Computed values

At the PBEsol on rescaled r²SCAN geometries level, cleavage through a sheet of Si on Ru sites in the (110) plane of AlRu (Pm-3m) (1.99 Si/nm² (1 per 4 in-plane primitive cells), charge-neutral cell, cleaved between planes 2.11 Å apart, Ru and Al in the outermost layer of both faces) (remark: not checked against measurements; may be of another magnetic state) shows an E_seg per Si atom (bulk → relaxed cleavage surface, negative values weaken cohesion) of -1.48 eV, a relative change in relaxed work of separation with respect to the pure crystal of -9.3 % and a relaxed W_sep (total for the two surfaces) of 4.59 J/m2.